## TiPd14Sn [P4/mmm], neutral Pd vacancy (site 1 of 5), 32-atom cell
optPBE-vdW results
electronic density of states near the Fermi level (within about 0.4 eV): 1.031 states/eV per atom

## Al3CuIr4 [No. 69]
DFT (r2SCAN) results
remark: doubtful
electronic density of states near the Fermi level (within about 0.4 eV): 0.360 states/eV per atom

## Y2NiPdSi [Cm]
DFT (r2SCAN) results
electronic density of states near the Fermi level (within about 0.4 eV): 0.623 states/eV per atom
energy of mixing ΔE_mix (reference states: Y2Ni2Si and Y2Pd2Si, both in space group Immm): 0.961 meV atom⁻¹

## PtCo5Fe2 [No. 160], substitutional Al on the Co site (next to 6 Co and 6 Fe), 5% Al-doped
DFT (r2SCAN) results
electronic density of states near the Fermi level (within about 0.4 eV): 0.836 states/eV per atom
spin polarisation near the Fermi level: -66.86 %
total spin moment per cell: 58.29 μB
largest atomic spin magnetic moment: 2.999 μB

## WTa2Zr3C6 [No. 1], neutral Zr vacancy (site 2 of 3), simulation box of 36 atoms
DFT-PBEsol results
electronic density of states near the Fermi level (within about 0.4 eV): 0.269 states/eV per atom

## Ta3ZrC4 [No. 47]
r²SCAN+SOC results
electronic density of states near the Fermi level (within about 0.4 eV): 0.307 states/eV per atom

## La5Ga2 [C2/c], In substituting for Ga, 1 in 8
hybrid DFT (HSE06) results
remark: doubtful: the cells may differ in a second way, such as a distortion that only some of them made, so their differences needn't come from the stated change
electronic density of states near the Fermi level (within about 0.4 eV): 0.877 states/eV per atom

## CoRuBaO5 [No. 15], neutral Ba vacancy, simulation box of 32 atoms
DFT-PBEsol results
remark: doubtful: the moment doesn't fit the electron count, so bands are partly filled on this k-mesh
electronic density of states near the Fermi level (within about 0.4 eV): 0.538 states/eV per atom
spin polarisation near the Fermi level: -22.52 %
total spin moment per cell: 8.412 μB
largest atomic spin magnetic moment: 2.229 μB

## MgLa2Al [P4/mmm], Zn substituting for Al, 1 in 8
DFT (r2SCAN) results
electronic density of states near the Fermi level (within about 0.4 eV): 0.777 states/eV per atom

## Ga3Y10As3 [No. 189]
HISS results
electronic density of states near the Fermi level (within about 0.4 eV): 0.413 states/eV per atom

## PdPtRhCr [No. 99], substitutional Ti on the Cr site, substituted fraction x = 1/8
DFT (r2SCAN) results
electronic density of states near the Fermi level (within about 0.4 eV): 0.803 states/eV per atom
spin polarisation near the Fermi level: 2.75 %
total spin moment per cell: 2.604 μB
largest atomic spin magnetic moment: 2.797 μB

## MoTiNb2C4 [No. 119], substitutional Hf on the Mo site, substituted fraction x = 1/4
WC results
electronic density of states near the Fermi level (within about 0.4 eV): 0.385 states/eV per atom